Computed values

When the (112̄0) surface plane of hexagonal NiFe (space group P6̄m2) (8.6 Å film) is calculated with PBE, the net magnetic moment μ is 1.70 μB per atom.

When a Fᵢ⁰ center in tetragonal NaAuF₄ (space group I4/mcm) (24-atom cell, from the pure elements) is calculated with PBEsol, the defect formation energy is 0.57 eV.